Calculated properties

Crystal, Symmetry, System, Functional, Density of states within about 0.2 eV of the Fermi level [states/eV per atom]
AlCr2Mn3, "P4/mmm, no. 123", at 20 GPa, MVS, 0.647
NTa2Zr, "P4/nmm, no. 129", -, rSCAN, 0.619
ordered W0.4Mo0.6C, "P-6m2, no. 187", -, DFT (LDA), 0.194
N4TiV2W, "P3m1, no. 156", on the lattice of TiTa2WN4, rev-vdW-DF2, 0.341